Simulation summary

clean (0001) face of Al2O3 in the alpha phase, surface Al atom (bonded to 3 O, and to N of the adsorbate; 0.4 Å above the adsorbate-free surface's top heavy atom) beside intact adsorbed SiH2(NMe2)2, at a coverage of 0.73/nm² by r²SCAN ΔSCF on r²SCAN+rVV10 geometries (remark: its lab check passed, but had no case like this; partly dissociated, with a bond stretched by over 18%; a bond of the surface opens) => Al 2p3/2 CLS relative to the substrate component -0.32 eV, Al 2p3/2 XPS shift due to initial-state effects, measured from the substrate's own peak -0.56 eV, Al 2p3/2 final-state shift vs. the substrate line 0.24 eV